Computed values

Q: What does BEEF-vdW give for FeNiZn2 [P4mm, #99]?
A: The density of states within about 0.4 eV of the Fermi level is 0.539 states/eV per atom, the spin polarisation near the Fermi level is -21.12 % and the largest spin moment on one atom is 2.398 μB.